Calculated properties

| Crystal | Space group | Functional | Remark | Formation energy [eV atom⁻¹] | experimental value |
|---|---|---|---|---|---|
| HfNbSeTe3 | No. 6 | HSE06 | doubtful: it includes the strain energy of another functional's geometry | -0.8 | - |
| La6C2SnSb | No. 225 | MACE-MPA-0 (machine-learned potential) | - | -0.6 | - |
| Sr3MoS6 | P21/c | PBEsol | - | -1.3 | - |
| rock-salt VC | Fm-3m | vdW-DF | - | -0.6 | formation enthalpy -100.9 kJ/mol (NaCl type) |
| Ba2AgAu4Sb3 | No. 115 | r2SCAN | - | -0.7 | - |
| MnRh5Au2 | No. 139 | MACE-MPA-0 (machine-learned potential) | not the ground state | 0.0 | - |
| MgNi2Al | No. 123 | r²SCAN+rVV10 | - | -0.4 | - |
| Sc4Sb2PS | No. 123 | PET-OMAD-S (machine-learned potential) | - | -1.3 | - |
| LiSc4Ir2 | No. 166 | HSE06 | - | -0.8 | - |
| Pb3ZnSe2Te2 | Pmm2 | r2SCAN | - | -0.5 | - |
| V2Mn3CoSn2 | No. 160 | HSE06 | doubtful: it includes the strain energy of another functional's geometry | 0.5 | - |
| Ga4AlP3Sb2 | No. 44 | PET-MAD-S 1.6 (machine-learned potential) | - | -0.4 | - |
| Al2B2N3As | No. 156 | HSE06 | doubtful: it includes the strain energy of another functional's geometry | -0.3 | - |
| AuNi4In | No. 187 | MS-B86bl | doubtful: it includes the strain energy of another functional's geometry | 0.1 | - |
| Mg2HgZnSeTe3 | No. 38 | PBEsol | - | -0.6 | - |
| GaAlPSb | No. 10 | LAK | doubtful: it includes the strain energy of another functional's geometry | -0.1 | - |
| Cr6AlP | No. 200 | PBEsol | - | -0.3 | - |
| Ti6Al2O | No. 164 | LDA | doubtful: it includes the strain energy of another functional's geometry | -0.9 | - |
| Al2H2FBr3 | No. 156 | PET-MAD-S 1.6+D3(BJ) (machine-learned potential) | - | -0.8 | - |
| BaCuNiF6 | No. 5 | r2SCAN | doubtful: it includes the strain energy of another functional's geometry | -2.8 | - |
| CoIrNi2Si4 | No. 25 | PBEsol | - | -0.6 | - |
| MnRhO4 | P21 | vdW-DF-cx | doubtful: it includes the strain energy of another functional's geometry | -1.3 | - |
| RbNa5As2 | No. 156 | PBEsol | - | -0.4 | - |
| In6AsSb5 | Pmmm | HSE06 | doubtful: it includes the strain energy of another functional's geometry | 0.1 | - |
| MgCuSn2Sb4 | No. 82 | PET-OMAD-S (machine-learned potential) | - | 0.0 | - |
| Rh3Ni3Ru2Al8 | No. 99 | r²SCAN+rVV10 | - | -0.9 | - |
| EuAg2Cu9 | No. 194 | PBE+U | - | 0.0 | - |
| Ni2AuAl4 | No. 166 | SOGGA | doubtful: it includes the strain energy of another functional's geometry | -0.3 | - |
| CsBS2 | No. 71 | PET-OMat-S (machine-learned potential) | - | -0.9 | - |
| Ti4VIn3 | I4/mmm | optB88-vdW | doubtful: it includes the strain energy of another functional's geometry | -0.1 | - |
| CrN (chromium nitride) | No. 139 | RPA@PBEsol | doubtful: it includes the strain energy of another functional's geometry | -0.5 | CrN (fcc, Fm-3m): formation enthalpy -123.5 kJ/mol (298 K) |
| K3AsS4 (potassium thioarsenate) | No. 217 | PBEsol | - | -0.9 | - |